Simulation summary

When Ni2Ca3Sr5S12 [R32] is calculated with GGA-PBEsol, the energy relative to the composition-weighted average of Ca4NiS6 and Sr4NiS6 in their R-3c forms is 19.46 meV/atom.